{"compound": "Mn7SiO16", "space_group": "Cmmm, #65", "system": "(010) facet", "method": "r2SCAN+U", "remark": "may be polar", "surface formation energy [J m⁻²]": 1.31}
{"compound": "RuFeSr2O6", "space_group": "P1, #1", "system": "(02-1) facet", "method": "DFT (r2SCAN)", "surface formation energy [J m⁻²]": 1.30}
{"compound": "MgYbLi2S3", "space_group": "Pnma, #62", "system": "(100) facet", "method": "DFT (r2SCAN)", "surface formation energy [J m⁻²]": 0.32}
{"compound": "GaBiO3", "space_group": "Pmc21, #26", "system": "(110) facet", "method": "DFT (r2SCAN)", "surface formation energy [J m⁻²]": 0.83}
{"compound": "ZrNb3Fe8", "space_group": "P3m1", "system": "(0001) surface", "method": "DFT-PBEsol", "surface formation energy [J m⁻²]": 2.95}
{"compound": "Mn2Co4SiAs", "space_group": "I41/amd", "system": "(110) surface", "method": "DFT (r2SCAN)", "surface formation energy [J m⁻²]": 2.00}
{"compound": "BaSr2Tc2O7", "space_group": "I4/mmm", "system": "(001) surface", "method": "DFT (r2SCAN)", "surface formation energy [J m⁻²]": 0.79}
{"compound": "Sr2O4", "space_group": "Cmcm, #63", "system": "(111) facet", "method": "DFT (r2SCAN)", "surface formation energy [J m⁻²]": 0.43}
{"compound": "Cu4BaK2F16", "space_group": "P422, #89", "system": "(112) facet", "method": "DFT (r2SCAN)", "surface formation energy [J m⁻²]": 0.22}
{"compound": "K2RbP", "space_group": "Fm-3m, #225", "system": "(111) facet", "method": "DFT (r2SCAN)", "surface formation energy [J m⁻²]": 0.21}
{"compound": "Ta3Ni4Sn4", "space_group": "I-42m", "system": "(211) surface, no spin", "method": "DFT (r2SCAN)", "surface formation energy [J m⁻²]": 1.91}
{"compound": "V4CP2", "space_group": "P-62m", "system": "(20-21) surface", "method": "DFT (r2SCAN)", "surface formation energy [J m⁻²]": 2.13}
{"compound": "Be4Nb3TaB4", "space_group": "Pmm2, #25", "system": "(110) facet", "method": "DFT (r2SCAN)", "surface formation energy [J m⁻²]": 3.65}
{"compound": "Sn5Ru9ReTa3Lu2", "space_group": "I-4m2, #119", "system": "(001) facet", "method": "DFT (r2SCAN)", "surface formation energy [J m⁻²]": 2.11}
{"compound": "Li2CsAs", "space_group": "I41/amd, #141", "system": "(211) facet", "method": "DFT (r2SCAN)", "remark": "perhaps lowered by a distortion", "surface formation energy [J m⁻²]": 0.30}
{"compound": "Fe5PdGa6", "space_group": "Immm", "system": "(100) surface", "method": "DFT (r2SCAN)", "surface formation energy [J m⁻²]": 1.34}
{"compound": "SrZrO3", "space_group": "Pnma", "system": "(101) surface", "method": "DFT (r2SCAN)", "surface formation energy [J m⁻²]": 1.26}
{"compound": "thallium(I) sulfide (Tl2S)", "space_group": "P63/mmc, #194", "system": "(0001) facet", "method": "r2SCAN+rVV10", "surface formation energy [J m⁻²]": 0.15}
{"compound": "BeMn3Nb2", "space_group": "R-3m, #166", "system": "(02-21) facet, spin-paired calculation", "method": "DFT-PBEsol", "surface formation energy [J m⁻²]": 3.34}
{"compound": "ZnIr4Zr3", "space_group": "Im-3m, #229", "system": "(321) facet", "method": "DFT (r2SCAN)", "surface formation energy [J m⁻²]": 1.63}
{"compound": "Mn3YB2", "space_group": "P6/mmm, #191", "system": "(21-30) facet", "method": "DFT (r2SCAN)", "surface formation energy [J m⁻²]": 2.18}
{"compound": "Pd12Co3Ti4Sc", "space_group": "R3m, #160", "system": "(10-14) facet", "method": "DFT-PBEsol", "surface formation energy [J m⁻²]": 2.10}
{"compound": "BeFe4V2Si", "space_group": "P4/mmm, #123", "system": "(101) facet, spin-paired calculation", "method": "DFT-PBEsol", "surface formation energy [J m⁻²]": 3.73}
{"compound": "Bi2ScY2Te", "space_group": "P63/mmc, #194", "system": "(10-12) facet", "method": "DFT (r2SCAN)", "surface formation energy [J m⁻²]": 0.79}
{"compound": "orthorhombic dicalcium silicide", "space_group": "Pnma, #62", "system": "(102) facet", "method": "DFT (r2SCAN)", "surface formation energy [J m⁻²]": 0.84}
{"compound": "NaLiHgGe", "space_group": "P-1", "system": "(021) surface", "method": "r2SCAN+rVV10", "surface formation energy [J m⁻²]": 0.52}
{"compound": "Mg4(CN2)N2", "space_group": "Pnma", "system": "(001) surface", "method": "DFT (r2SCAN)", "surface formation energy [J m⁻²]": 1.09}
{"compound": "Ge5Si3O16", "space_group": "C2", "system": "(112) surface", "method": "DFT (r2SCAN)", "surface formation energy [J m⁻²]": 1.04}
{"compound": "Sr2Ge3O8", "space_group": "C2/m", "system": "(021) surface", "method": "DFT (r2SCAN)", "surface formation energy [J m⁻²]": 0.74}
{"compound": "magnesium thiogallate (MgGa2S4)", "space_group": "I-4, #82", "system": "(101) facet", "method": "DFT (r2SCAN)", "remark": "may be polar", "surface formation energy [J m⁻²]": 0.61}
{"compound": "Mn3SrO4", "space_group": "P-43m, #215", "system": "(211) facet", "method": "r2SCAN+U", "remark": "may be polar", "surface formation energy [J m⁻²]": 0.96}
{"compound": "LaCo4Al", "space_group": "Cmmm", "system": "(131) surface", "method": "DFT (r2SCAN)", "surface formation energy [J m⁻²]": 1.57}